Q: What does r2SCAN give for Hf4Mo2Ga3C3 in C2/c?
A: The formation energy is -0.67 eV per atom.

Task: estimate the r2SCAN result for BiGaPd2Ti2 in I-42d.
Answer: formation energy -0.50 eV per atom

Q: What does r2SCAN+rVV10 give for TiHfTe3 in P21/m?
A: The formation energy is -0.89 eV per atom.

Task: estimate the r2SCAN+rVV10 result for Mn2YGdCl2 in P3m1.
Answer: formation energy -1.21 eV per atom

Q: What does r2SCAN+rVV10 give for Au2AgTl3Cl9 in P-3m1?
A: The formation energy is -0.81 eV per atom.

Q: What does r2SCAN give for CuLa2Ge6 in Amm2?
A: The formation energy is -0.49 eV per atom.

Task: estimate the r2SCAN result for Ir2RuMn in I4/mmm.
Answer: formation energy -0.20 eV per atom

Q: What does r2SCAN give for OsK2Cs2O4 in C2/m?
A: The formation energy is -1.42 eV per atom.